First-principles data

Task: estimate the PBEsol result for Ge substituting for Sb in Rb2SbF5 (space group Cmcm) (1 in 4).
Answer: theoretical gap between filled and empty levels 0.930 eV

Task: estimate the PBEsol result for La6PSb5 (space group C2/m).
Answer: volume 32 Å³ per atom

Task: estimate the LDA result for a (110) slab of AgNiSc<sub>2</sub> (space group P4/mmm, #123) (9.0 Å film).
Answer: density of states within about 0.2 eV of the Fermi level 0.907 states/eV per atom

Task: estimate the r²SCAN result for a (11-20) slab of Ge<sub>2</sub>MoW (space group P-6m2, #187) (6.3 Å film).
Answer: mean distance to the nearest neighbour 2.528 Å, distance between the film's outermost nuclei 5.596 Å and shortest distance between two atoms 2.460 Å

Task: estimate the HSE06 result for the (010) surface of SrCaPdGa (space group Amm2) (10.9 Å film).
Answer: density of states within about 0.2 eV of the Fermi level 0.523 states/eV per atom

Task: estimate the HISS result for a (11-20) slab of NaSSeY (space group R3m, #160) (6.0 Å film).
Answer: theoretical smallest direct gap 2.850 eV

Q: What does MACE-MPA-0 (machine-learned potential) give for a neutral H interstitial in Sr6AgIn (space group C2/m) (32-atom cell, from the pure elements)?
A: The defect formation energy is -0.8 eV.

Task: estimate the r²SCAN-L result for a (100) slab of Co<sub>2</sub>Ge<sub>2</sub>Zr (space group I4/mmm, #139) (7.5 Å film).
Answer: work function 4.4 eV

Task: estimate the LDA result for a (100) slab of CHf<sub>4</sub>N (space group I4<sub>1</sub>md, #109) (11.3 Å film) (remark: doubtful: it includes the strain energy of another functional's geometry).
Answer: surface energy 2.7 J/m²

Q: What does LDA give for MoSSe (space group Pnnm, #58) (remark: doubtful: it includes the strain energy of another functional's geometry)?
A: The energy of formation is -0.9 eV per atom.

Task: estimate the revTPSS result for a neutral selenium vacancy (VSe) (5-fold site) in AgLaSe<sub>3</sub>Sr (space group Cmcm, #63) (36-atom cell).
Answer: theoretical widest gap near the Fermi level 0.782 eV and theoretical gap between filled and empty levels 0.782 eV

Q: What does r²SCAN-L give for Cr<sub>2</sub>Ta (space group Fd-3m, #227)?
A: The density of states within about 0.4 eV of the Fermi level is 1.037 states/eV per atom.

Task: estimate the PET-OMat-S (machine-learned potential) result for a neutral magnesium vacancy (VMg) in La<sub>7</sub>Mg (space group Fm-3m, #225) (32-atom cell, Mg-rich).
Answer: defect formation energy 1.6 eV

Q: What does HSE06 give for an indium atom occupying a titanium lattice site (InTi) (site 2 of 2) in β-bismuth tetratitanate (1 in 8) (remark: doubtful: it includes the strain energy of another functional's geometry)?
A: The substitution energy is 7.9 eV.

Task: estimate the HSE06 result for a (10-10) slab of Co<sub>2</sub>Hf<sub>3</sub>Zn<sub>3</sub> (space group P-62m, #189) (11.6 Å film).
Answer: density of states within about 0.2 eV of the Fermi level 0.569 states/eV per atom

Q: What does OFR2 give for neutral argon in an interstitial position (Ar<sub>i</sub>) in CoLaZn (space group P31m, #157) (27-atom cell)?
A: The density of states within about 0.4 eV of the Fermi level is 0.722 states/eV per atom.

Task: estimate the SCAN+rVV10 result for Ag<sub>2</sub>AlSc<sub>4</sub>Zn (space group R-3m, #166).
Answer: density of states within about 0.4 eV of the Fermi level 0.753 states/eV per atom

Q: What does PBEsol give for Ge<sub>6</sub>S<sub>5</sub>SnTe<sub>2</sub> (space group Imm2, #44)?
A: The volume is 22 Å³ per atom.

Q: What does r²SCAN+D3(BJ) give for a phosphorus atom occupying a tellurium lattice site (PTe) (site 3 of 3) in Hf<sub>4</sub>S<sub>4</sub>SeTe<sub>3</sub> (space group P1, #1) (1 in 6) (remark: doubtful: the average over energy may be far from the value at the Fermi level itself, and can even change the other way)?
A: The density of states within about 0.4 eV of the Fermi level is 0.163 states/eV per atom.

Q: What does r²SCAN give for neutral oxygen in an interstitial position (O<sub>i</sub>) in AlCuMg<sub>3</sub>PdY<sub>3</sub> (space group P3, #143) (27-atom cell)?
A: The density of states within about 0.4 eV of the Fermi level is 0.627 states/eV per atom.

Q: What does AM05 give for As<sub>4</sub>GaIn<sub>5</sub>P<sub>2</sub> (space group P3m1, #156)?
A: The theoretical gap between filled and empty levels is 0.000 eV.

Q: What does r²SCAN give for a chlorine atom occupying a selenium lattice site (ClSe) in Hg<sub>2</sub>SeTe<sub>3</sub>Zn<sub>2</sub> (space group R3m, #160) (1 in 4)?
A: The substitution energy is 0.3 eV.

Q: What does PBEsol give for a neutral indium vacancy (VIn) in Co<sub>2</sub>InNi<sub>2</sub>Sb (space group P-6m2, #187) (36-atom cell, from the pure elements) (remark: not the ground state)?
A: The defect formation energy is 0.0 eV.

Q: What does HSE06 give for a film, in (11-20) orientation, of W<sub>2</sub>C (tungsten semicarbide) (about 10 Å thick)?
A: The work function is 3.7 eV.